compound & space group & system & theory & result \\
\hline
LaSbO4 & C2/c & (001) surface, 4.1 Å film & DFT-HSE06 & mean nearest-neighbor separation 2.030 Å; slab thickness between the outermost nuclei 2.401 Å; closest atom–atom distance 1.940 Å \\
Ba3Cu3Si2 & R-3m & neutral H_i, supercell of 32 atoms & vdW-DF-cx & density of states N(E) averaged over approximately EF ± 0.4 eV 0.388 states/eV per atom \\
BaCaRh2Ge2 & P4mm & neutral Ge_Rh, supercell of 24 atoms & DFT-r2SCAN & density of states N(E) averaged over approximately EF ± 0.4 eV 0.558 states/eV per atom \\
Sn4Zn4Te5Se3 & Cmm2 & - & rev-vdW-DF2 & ρ_calc 5.644 g/cm3; mean nearest-neighbor separation 2.739 Å; unit-cell edge length a 8.676 Å; lattice constant b 8.783 Å; lattice parameter c 12.44 Å; mean nearest-neighbour (NN) distance of selenium for a coordination number of 4 2.839 Å \\